DFT results

[transition-state theory with Eckart tunneling on PW6B95-D3(BJ)//ωB97X-D3(BJ)] gas-phase abstraction pathway from HfI4 + SiCl3 to HfI3 + SiCl3I (remark: not checked against measurements; part of the path wasn't followed, so the barrier may be higher; strong spin-orbit coupling is left out): log10 rate constant (cm3 molecule-1 s-1, 100 °C, high-P limit) = -17.0, log10 rate constant (cm3 molecule-1 s-1, 200 °C, high-P limit) = -16.0, log10 rate constant (cm3 molecule-1 s-1, 300 °C, high-P limit) = -15.7, log10 rate constant (cm3 molecule-1 s-1, 400 °C, high-P limit) = -15.5